Bi$_{4}$Se$_{3}$S$_{2}$Te [Cm] was studied in LDA (remark: doubtful: it includes the strain energy of another functional's geometry), where its mixing energy relative to Bi$_{4}$Se$_{5}$Te and Bi$_{4}$S$_{5}$Te in the C2/m structure equals 3.653 meV atom⁻¹.